Computed values

crystal; space group; functional; remark; result
tetragonal Ti4NbCo5; P4/mmm; rMS-RPBEl; doubtful; "density of states within about 0.2 eV of the Fermi level 0.749 states/eV per atom; spin polarisation near the Fermi level 32.11 %; largest spin moment on one atom 1.153 μB"
tetragonal RbKBa2P2; P-4m2; r2SCAN; -; "shear modulus (Hill average) 10.85 GPa; Young's modulus (Hill average) 28.45 GPa; elastic constant C11 39.04 GPa; elastic constant C12 22.19 GPa; elastic constant C13 14.04 GPa"
Cs2TeCl4Br2; I4/mmm; PBEsol; -; "lowest optical phonon at the zone centre (negative if imaginary) 28.98 cm⁻¹; mean electronic relative permittivity 3.655; long-wavelength refractive index (mean over directions) 1.912; birefringence (extraordinary less ordinary index) 0.098"
tetragonal La2RhCd4Ge2; I4/mmm; PBEsol; -; bulk modulus 72 GPa